Simulation summary

Calculations on Ga₃Cr [I4/mmm, no. 139] (on the lattice of CrAl3) with r2SCAN+rVV10 yield an average DOS within approximately ±0.2 eV of the Fermi level of 0.310 states/eV per atom, a spin polarization around the Fermi energy of -7.95 % and a largest on-site spin moment of 2.942 μB.